[HSE06-D3(BJ) on r²SCAN+rVV10 geometries] one HCl molecule on unsupported graphene containing a single-hexagon pore of six vacant sites, dissociated and chemisorbed (remark: one such state, which may not be the lowest): largest antiparallel local magnetic moment (magnitude, within the PAW sphere) = 0.55 μB, magnitude of the largest atomic moment in its PAW sphere = 0.56 μB
[rev-vdW-DF2 on r²SCAN+rVV10 geometries] single He atom on a pristine freestanding 1H-MoSe2 monolayer, in its well within the opening: largest antiparallel local magnetic moment (magnitude, within the PAW sphere) = 0.59 μB, magnitude of the largest atomic moment in its PAW sphere = 0.59 μB
[r²SCAN+rVV10] single P atom on free-standing 1L h-BN with a four-atom vacancy of one N plus its three first neighbours, at its deepest site (remark: bonds of the sheet break open): largest antiparallel local magnetic moment (magnitude, within the PAW sphere) = 0.46 μB, magnitude of the largest atomic moment in its PAW sphere = 0.55 μB